Calculated properties

| Crystal | Space group | Case | Functional | Lowest zone-centre optic mode frequency (negative when imaginary) [cm⁻¹] |
|---|---|---|---|---|
| MoW2 | I4/mmm, no. 139 | - | r2SCAN | 149.3 |
| TiWN2 | P-6m2, no. 187 | on the lattice of HfWN2 | PET-OMat-S (machine-learned potential) | 179.3 |